Computed values

compound & space group & system & method & calculated Eg [eV] \\
\hline
LaInO(100) surface & P4/nmm & 4.0 Å thick film & HISS+SOC & 0.0 \\
Hf2Zr3C5(100) surface & C2/m & 14.2 Å thick film & HISS & 0.0 \\
Pb4SnSe2Te3(100) surface & I4mm & 4.4 Å thick film & WC & 1.2 \\
lanthanum monoantimonide (LaSb) & - & thin (110)-oriented layer, ~15 Å thick, outermost La replaced by Lu & HSE03 & 0.0 \\
Hf3Si & - & (111) film, about 7 Å thick, with Nb for the outermost Hf & HSE06 & 0.0 \\
Sr2OPo & P4/nmm & - & HISS & 2.9 \\
Ba4CaF10(100) surface & I4/m & 9.5 Å thick film & HISS+SOC & 6.3 \\
AgCu3Ni2Sn2(11-20) surface & R-3m & 10.7 Å thick film & HSE06 & 0.0 \\